Computed values

Task: estimate the RPBE//rev-vdW-DF2 result for the reaction Al(CH3CH(CH2)CH3)2* + TaF5* → Al(CH3CH(CH2)CH3)2F* + TaF4* on Al-terminated Al3Ta(110) (remark: this method puts whole depositions too far uphill).
Answer: reaction energy (each species adsorbed separately) -0.90 eV

Task: estimate the r²SCAN result for the In_Ni defect in nickel monoaluminide (Pm-3m, cubic) (remark: not checked against measurements).
Answer: solution energy (against bulk In and bulk Ni) 3.23 eV

Q: What does r2SCAN molecular dynamics give for one impact of a neutral 25 eV Ar atom on fluorinated monoclinic HfO2(-111), with 18.3 F per nm² (incident along the normal, aimed at a point 0.1 Å from the highest atom, which is F, on a line that passes 0.08 Å from F 1.8 Å above the top and 0.69 Å from Hf at the top, slab at 0 K, at the moment of the greatest force on the projectile) (remark: one trajectory, not a mean)?
A: The force on the projectile is 31.7 eV/Å, the distance from the projectile to the nearest F atom is 1.53 Å and the depth of the projectile (below the host's highest atom, negative above it) is -2.96 Å.

Q: What does LDA + Kubo-Greenwood on PBEsol geometries give for a random distribution of Al on the Cu sublattice of CuAl (C2/m, monoclinic) (6.0 per 100 lattice sites, or 12% of the Cu sites, atoms at rest, averaged over directions) (remark: not checked against measurements; the extrapolation to zero broadening is over 20% unsure)?
A: The residual resistivity is 17.2 μΩ cm and the residual resistivity per defect concentration is 2.9 μΩ cm per % of sites.

Task: estimate the DD-r2SCAN result for the Mo_C defect in carbon (Fd-3m, cubic) (net spin 1 μB at charge +1 and 2 μB at charge 0).
Answer: mass-weighted displacement ΔQ between the charge states (+1/0) 0.41 amu^½ Å and largest displacement of an atom between the charge states (+1/0) 0.03 Å

Q: What does r2SCAN+rVV10 give for N2H4/C54-TiSi2(001), clean surface (coverage 0.64 per nm², intact) (remark: not checked against measurements; the thin slab distorts; the surface is metastable, as it has a lower form)?
A: The adsorption energy (negative if bound) is -1.49 eV.

Q: What does r2SCAN ΔSCF on r2SCAN+rVV10 geometries give for a C atom (bonded to 3 H and C; C-C 1.54 Å) of intact adsorbed GaEt3 on pristine surface of amorphous InGaZnO4 (coverage 0.86 per nm²) (remark: not checked against measurements; one small patch, and a learned potential made the glass; partly dissociated, with a bond stretched by over 18%; at best metastable, as a reacted form is lower)?
A: The core-level C 1s binding-energy shift (relative to C bonded to 3 H and C in gaseous GaEt3) is 0.60 eV, the initial-state part of the C 1s shift (relative to C bonded to 3 H and C in gaseous GaEt3) is 2.06 eV and the final-state (screening) part of the C 1s shift (relative to C bonded to 3 H and C in gaseous GaEt3) is -1.46 eV.

Q: What does r2SCAN+rVV10 give for the band of the scissor of BH2 bonded to Ge (one mode per cell) at the reacting site after the step BH3(g) → BH2* + H* (at neighbouring atoms of two dimers in one row (bare Si and bare Ge)) on clean Si(001)-2×1 (2.4 nm² cell) (remark: the product may have lower forms)?
A: The harmonic wavenumber is 1112 cm-1 and the harmonic wavenumber with D in place of H is 846 cm-1.

Task: estimate the r2SCAN-D4//PBE0-D3(BJ) result for the gas-phase reaction Zr(NMe2)4(NCMe) → Zr(NMe2)4 + MeCN (NCMe: acetonitrile) (remark: not checked against measurements).
Answer: bond dissociation enthalpy at 298 K 27.9 kJ/mol

Q: What does ωB97M-V//ωB97X-D3(BJ) give for the gas-phase dissociative ionization e⁻ + CuCp(SMe2) → Cu(SMe2) + Cp⁺ + 2 e⁻ (remark: not checked against measurements)?
A: The thermochemical threshold energy at 0 K is 11.74 eV.

Q: What does r2SCAN on r2SCAN+rVV10 geometries give for a substrate-free Hf0.5Zr0.5O2 film with a thickness of 6 cation layers, cut parallel to the (001) plane of the polar Pca21 crystal (polar axis c, Hf and Zr in alternate planes, with 1 × (3 O replaced by 2 N) on each face per 26 Å² cell, faces named by its polarization as cut) (remark: not checked against measurements)?
A: The energy of the crystal that it was cut from relative to the bulk monoclinic (P21/c) phase is 55.3 meV per cation.

Task: estimate the r2SCAN ΔSCF on r2SCAN+rVV10 geometries result for a C atom (in C2H6Al; bonded to 3 H and Al) of the adsorbed product of the step AlMe3 → AlMe2* + Me* on clean W(110) surface (coverage 0.88 per nm²) (remark: its lab check passed, but had no case like this; the product may have lower forms).
Answer: core-level C 1s binding energy (from the Fermi level, calibrated to one measured line) 283.26 eV

Task: estimate the PBEsol ΔSCF on r2SCAN+rVV10 geometries result for a C atom (in C8H10O2Ru; bonded to 3 H and C; one of 2 alike) of the adsorbed product of the step Ru(dmbd)(CO)3 → Ru(dmbd)(CO)2* + CO* (dmbd = 2,3-dimethylbutadiene) on clean Ta(110) surface (coverage 0.81 per nm²) (remark: not checked against measurements; the product may have lower forms; a charge-transfer final state, so the main line may lie higher).
Answer: core-level C 1s binding-energy shift (relative to C bonded to 3 H and C in gaseous Ru(dmbd)(CO)3, after adding the adsorbate-free surface's work function) -0.98 eV

Q: What does B2GP-PLYP-D3(BJ)//ωB97X-D3(BJ) give for the gas-phase dissociative ionization e⁻ + FeBr(CO)4 → Fe(CO)4⁺ + Br + 2 e⁻ (remark: not checked against measurements; a ground state's spin is unsure)?
A: The thermochemical threshold energy at 0 K is 10.30 eV.

Task: estimate the DD-PBE0 on HSE06 geometries result for the V_Si–As_Si complex in α-quartz silicon(IV) oxide (charge 0, spin 1/2, about C1 symmetry, nucleus: Si with 4 O at 1.60 to 1.61 Å, 4.13 Å from the atom with the most spin) (remark: the isotropic part lacks core polarization).
Answer: isotropic ²⁹Si hyperfine coupling a -0.40 MHz and axial ²⁹Si hyperfine coupling b (A∥ = a + 2b) -0.24 MHz

Q: What does rev-vdW-DF2//r2SCAN+rVV10 give for SiMe3Cl adsorbed on fluorinated α-Al2O3(0001), with 15.3 bridging F per nm² (coverage 0.73 per nm², intact) (remark: not checked against measurements)?
A: The adsorption energy (negative if bound) is -0.29 eV.

Task: estimate the LDA on r2SCAN+rVV10 geometries result for a substrate-free ZrO2 film with a thickness of 4 cation layers, cut parallel to the (100) plane of the polar Pca21 crystal (polar axis c, with 2 H2O taken up on each face per 26 Å² cell) (remark: not checked against measurements; sensitive to the arrangement of H).
Answer: magnitude of the difference between its faces' vacuum levels 0.00 eV

Task: estimate the r²SCAN result for In,Nb-codoped polar orthorhombic ZrO2 (Pca2₁) with 6.25% In and 6.25% Nb on the cation sites (stress-free, one quasi-random Zr28In2Nb2O64 cell, uniform polarization reversal with oxygen crossing the cation planes, through Pbcm) (remark: the same calculation in r2SCAN+rVV10 missed its lab check; real films switch at far lower fields).
Answer: intrinsic coercive field from the path's steepest slope (forward) 14.3 MV/cm and intrinsic coercive field from the path's steepest slope (backward) 13.9 MV/cm

Task: estimate the LC-ωPBE-D3(BJ)/SMD//B3LYP-D4 result for the aqueous oxidation of the Ge-H bond of GeH2(GeH3)-H (a cluster model of germanium) by H2O2 (3 further explicit waters, etchant at 1 mol/L, one-step oxidation) (remark: this method missed its lab check; B3LYP-D4 and ωB97M-V disagree, so the saddle may be misplaced; ωB97M-V's barriers for Ge and SiGe are far above those from measured etch rates).
Answer: Gibbs energy barrier at 25 °C (largest rise from the reactants or any minimum reached first) 191.4 kJ/mol and log10 of the Eyring rate per bond in s⁻¹ (25 °C, 1 mol/L of etchant) -20.7

Q: What does harmonic transition-state theory on optB88-vdW//rev-vdW-DF2 give for the reaction Ru(OH)* + H* → Ru* + H2O* on Ru/Si-terminated CsCl-type RuSi(110) (remark: the same calculation in rev-vdW-DF2 missed its lab check on barriers; the saddle is only one stage's, and another may be higher; DFT didn't follow the whole path)?
A: The log10 of the forward rate constant in s⁻¹ (200 °C, per site at unit coverages) is 1.8, the log10 of the forward rate constant in s⁻¹ (300 °C, per site at unit coverages) is 3.6, the log10 of the forward rate constant in s⁻¹ (400 °C, per site at unit coverages) is 4.9 and the log10 of the backward rate constant in s⁻¹ (300 °C, per site at unit coverages) is 9.1.

Task: estimate the rev-vdW-DF2 result for substitutional Ge on the Si site 2.3 Å below the Mo/Si-terminated (110) surface of tetragonal MoSi2.
Answer: height of Ge above the clean surface's top atoms -2.23 Å, displacement of Ge from the lattice site 0.03 Å, distance from Ge to the nearest Mo 2.55 Å, distance from Ge to the nearest Si 2.61 Å, Bader charge of Ge -0.16 e and largest displacement of a host atom 0.09 Å

Task: estimate the r2SCAN+rVV10 result for one CH4 molecule in hydrogenated amorphous silicon, with 10% H (modelled as H12Si108) (at one cell's bottleneck, in a ring of 16 Si atoms, centred 1.46 Å from the nearest atom of the undisturbed glass, closest contact H to H 1.82 Å, at the transition state) (remark: a learned potential made the glass).
Answer: harmonic wavenumber of the guest with the glass held still (13th highest mode) 330 cm-1 and harmonic wavenumber of the guest with the glass held still (14th highest mode) 240 cm-1

Q: What does r2SCAN+rVV10 give for a surface Cu atom (bonded to 9 Cu, and to Cl of the adsorbate; 0.1 Å above the adsorbate-free surface's top heavy atom; one of 3 alike) beside the adsorbed product of the step HfCl4 → HfCl3* + Cl* on clean Cu(111) surface (coverage 1.14 per nm²) (remark: the product may have lower forms)?
A: The shortest bond length Cu-Cu is 2.48 Å, the longest bond length Cu-Cu is 2.61 Å and the bond length Cu-Cl (to the adsorbate) is 2.36 Å.

Q: What does ωB97X-D3(BJ) give for gaseous SiCpCl⁻ (doublet, rearranged, anion of: chloro(cyclopentadienyl)silicon)?
A: The shortest Si-C distance is 2.056 Å and the Si-Cl distance is 2.241 Å.

Q: What does GGA-PBEsol give for a single Mo adatom at a close-packed step, with Co in every second site of its edge, of Mo(110) (remark: the added element's arrangement is assumed)?
A: The energy at the step's foot relative to the terrace is -0.578 eV.

Task: estimate the ωB97M-V//ωB97X-D3(BJ) result for gaseous CH2tBu (name: neopentyl radical) (remark: not checked against measurements).
Answer: vertical ionization energy 8.09 eV, adiabatic ionization energy (the cation is rearranged) 6.37 eV and anion vertical detachment energy 0.55 eV

Q: What does r²SCAN give for an O atom (bonded to 1 In and 2 Ga; 3.22 Å from the defect) at an O vacancy holding one H (charge -1; as H on metal; the missing O was bonded to 2 In and 1 Ga; nearest metals In at 1.8 Å, In at 2.1 Å, Ga at 2.1 Å, In at 3.7 Å and Ga at 3.7 Å) in indium gallium oxide (amorphous, 1 In per 1 Ga) (remark: such values missed their lab check; a learned potential made the glass; metals trap two of the electrons, and in HSE06 such forms are almost never as stable as charge +1)?
A: The quadrupole coupling C_Q of ¹⁷O is 5.01 MHz and the field-gradient asymmetry η is 0.33.

Q: What does scalar-relativistic LDA give for an isolated neutral Be–Ta atom pair (lowest electronic state found, relative to the separate atoms) (remark: not checked against measurements)?
A: The interaction energy (0.15 Å apart) is 8658.6 eV, the interaction energy (0.2 Å apart) is 4773.4 eV, the interaction energy (0.25 Å apart) is 2890.9 eV, the interaction energy (0.3 Å apart) is 1881.7 eV, the interaction energy (0.35 Å apart) is 1280.7 eV and the interaction energy (0.4 Å apart) is 894.5 eV.

Task: estimate the B2GP-PLYP-D3(BJ)//ωB97X-D3(BJ) result for H⁻ production by DEA to gas-phase C2H5F with CH2FCH2 as the neutral fragment (parent molecule: fluoroethane) (remark: not checked against measurements).
Answer: thermochemical threshold energy at 0 K 3.76 eV

Task: estimate the HSE06-D3//r2SCAN+rVV10 result for Zr(NEtMe)4 adsorbed on β-Si3N4(0001) with 6.0 NH2 and 6.0 NH per nm² (coverage 0.67 per nm², intact) (remark: not checked against measurements).
Answer: adsorption energy (negative if bound) -1.02 eV

Q: What does r2SCAN+rVV10 give for monoclinic (P21/c) Hf0.5Zr0.5O2 with Al on 6.25% of the cation sites and compensating vacancies on 1.56% of the O sites (clamped to the polar phase's (001) plane at +3% biaxial strain, in its own lowest orientation, one quasi-random Hf15Zr15Al2O63 cell) (remark: not checked against measurements)?
A: The shortest edge of the pseudocubic cell is 5.084 Å, the middle edge of the pseudocubic cell is 5.169 Å and the longest edge of the pseudocubic cell is 5.397 Å.

Task: estimate the r2SCAN+rVV10 result for wurtzite AlN with Zr on 6.25% of the cation sites and compensating vacancies on 2.08% of the cation sites ((0001) film at +3% biaxial strain, one quasi-random Al44Zr3N48 cell, single domain) (remark: not checked against measurements).
Answer: piezoelectric constant e33 2.76 C/m², piezoelectric constant e31 -0.47 C/m², piezoelectric constant e15 -0.09 C/m² and piezoelectric constant e31,f of a clamped film -1.77 C/m²